Formula  System  Theory  Lowest zone-centre optic mode frequency (negative when imaginary) [cm-1]
WSeTe  sheet  GGA-PBEsol  136.0